- an isolated pair of neutral Rh and Tl atoms, lowest electronic state found, head-on collision, by centre-of-mass energy: scalar-relativistic PBE0 (remark: not checked against measurements) internuclear separation at closest approach for E = 300 eV 0.997 Å, internuclear separation at closest approach for E = 1000 eV 0.750 Å, internuclear separation at closest approach for E = 3000 eV 0.551 Å
- gas-phase ligand exchange Pt(CH3)3Cp + SiH2Cl2 → Pt(CH3)2CpCl + SiH2ClCH3: ωB97M-V//ωB97X-D3(BJ) quantum tunnelling correction factor at 100 °C from the Eckart model for the highest transition state 1, quantum tunnelling correction factor at 200 °C from the Eckart model for the highest transition state 1, quantum tunnelling correction factor at 300 °C from the Eckart model for the highest transition state 1, quantum tunnelling correction factor at 400 °C from the Eckart model for the highest transition state 1
- bare amorphous Al2O3, surface Al atom (bonded to 4 O, and to C of the adsorbate; 0.9 Å below the adsorbate-free surface's top heavy atom) beside reacted AlMe3 (split into C2H6Al (on Al and O) and CH3 (on Al)), coverage 0.90 per nm²: r2SCAN ΔSCF on r2SCAN+rVV10 geometries (remark: its lab check passed, but had no case like this; one small patch, and a learned potential made the glass; other products may be lower) Al 2p3/2 CLS relative to the substrate component -0.40 eV, Al 2p3/2 CLS in the initial-state approximation, relative to the substrate peak -0.38 eV, relaxation contribution to the Al 2p3/2 chemical shift with respect to the substrate peak -0.02 eV
- single Sr adatom on free-standing pristine graphene: r2SCAN+rVV10 (remark: not checked against measurements; assumes that the spin changes freely) activation energy for penetration of the sheet from the site where it lands 13.26 eV